RPBE + transition-state theory with r2SCAN vibrations run on ZrSi (zirconium silicide) (Cmcm), stoichiometric crystal (remark: the same calculation in r2SCAN missed its lab check on diffusion in compounds; a lower path may exist) finished: local Arrhenius slope at 300 °C, as an activation energy, of the net-transport (not tracer) diffusivity of Zr in the b direction = 6.36 eV, log₁₀(Db / cm² s⁻¹) for net Zr transport at 100 °C (non-tracer) = -84.7, log₁₀(Db / cm² s⁻¹) for net Zr transport at 300 °C (non-tracer) = -54.7, log₁₀(Db / cm² s⁻¹) for net Zr transport at 400 °C (non-tracer) = -46.4